DFT results

| Compound | Symmetry | System | Method | Remark | Result |
|---|---|---|---|---|---|
| PdAu4Al | Amm2 | Ag substituting for Pd, 1 in 6 | LDA | - | electronic density of states near the Fermi level (within about 0.4 eV) 0.334 states/eV per atom |
| tetragonal Ti2Hf3N5 | I4/mmm | - | r2SCAN+rVV10 | - | electronic density of states near the Fermi level (within about 0.4 eV) 0.389 states/eV per atom |
| V2ZrTe6 | - | Bi_Te defect (next to 2 V and 1 Zr) in a sheet, 1 of 18 replaced | PBEsol | - | electronic density of states near the Fermi level (within about 0.4 eV) 0.687 states/eV per atom; spin polarisation of the electronic states near the Fermi level 7.85 %; largest atomic spin magnetic moment 1.063 μ_B |
| monoclinic SnIn2Pd2RhY3 | Cm | Sn_In^× defect, supercell size: 27 atoms | PBEsol | - | electronic density of states near the Fermi level (within about 0.4 eV) 0.614 states/eV per atom |
| CoNiGe4 | Fmmm | neutral Ge interstitial, 24-atom cell | r2SCAN | - | electronic density of states near the Fermi level (within about 0.4 eV) 0.399 states/eV per atom |
| tetragonal Ga2CuRh4Y | P4/mmm | Sn_Ga defect (14-fold site), 1 of 8 replaced | HSE06 | - | electronic density of states near the Fermi level (within about 0.4 eV) 0.287 states/eV per atom |
| hexagonal NiCoLa | P-6m2 | N_i^× defect, supercell size: 24 atoms | HISS | doubtful: the average over energy may be far from the value at the Fermi level itself, and can even change the other way | electronic density of states near the Fermi level (within about 0.4 eV) 0.386 states/eV per atom |
| trigonal TcCs2F6 | P-3m1 | - | MGGAC | - | electronic density of states near the Fermi level (within about 0.4 eV) 0.934 states/eV per atom |